[r²SCAN] beta-Ga2Se3 [Cc], -1% uniaxial strain along [001]: conduction-band effective mass = 0.18 m0
[GGA-PBEsol] AcBa2I2LaO4 [Cm] (remark: doubtful): conduction-band effective mass = 0.48 m0
[revTPSS] TaNb3N4 [Cm]: conduction-band effective mass = 0.47 m0
[r²SCAN] Na5AgAs2S8 [Pm], +1.5% uniaxial strain along [010], other dimensions held (remark: doubtful): conduction-band effective mass = 0.45 m0
[r²SCAN] rhombohedral GaLaO3 [R-3c], +5.4% shear strain between [0001] and [1-100]: conduction-band effective mass = 0.46 m0
[HSE06+D3] SF6 [Im-3m], at 6 GPa: conduction-band effective mass = 0.77 m0
[GGA-PBEsol] Ag3CuHg2S8Si2 [P1], at 1.5 GPa: conduction-band effective mass = 0.15 m0
[rev-vdW-DF2] MgO4Sn3 [P4mm]: conduction-band effective mass = 0.48 m0
[HSE] InMgRhZr [F-43m]: conduction-band effective mass = 0.62 m0
[OFR2] Be2Cd3SSe4 [I-4m2], -1.5% biaxial strain in the (001) plane: conduction-band effective mass = 0.14 m0
[GGA-PBEsol] Be2STe3Zn2 [Pmm2]: conduction-band effective mass = 0.32 m0
[EV93] LiNaTe2Zn [I-4m2]: conduction-band effective mass = 0.17 m0
[BLYP] MgSTe3Zn3 [Amm2], +2% uniaxial strain along [100] (remark: doubtful: the differences between the cells may be largely numerical noise or rounding): conduction-band effective mass = 0.10 m0
[r²SCAN] vacancy-ordered double perovskite Cs2I6Pt, +1.5% biaxial strain in the (111) plane: conduction-band effective mass = 0.43 m0
[r2SCAN+rVV10] Mo2O8Zr [P-3m1], +2% uniaxial strain along [11-20] (remark: doubtful: the cells may differ in a second way, such as a distortion that only some of them made, so their differences needn't come from the stated change): conduction-band effective mass = 1.01 m0
[MS2] W4S3Se5 [Pm] (remark: doubtful): conduction-band effective mass = 0.52 m0